{"formula": "tetragonal Nb1 O4 V1", "sg": "I41md, No. 109", "xc": "GGA-PBE", "ΔHf [eV per atom]": -2.5}
{"formula": "hexagonal Ca1 O2 Sr1", "sg": "P-6m2, No. 187", "xc": "GGA-PBEsol", "ΔHf [eV per atom]": -2.8}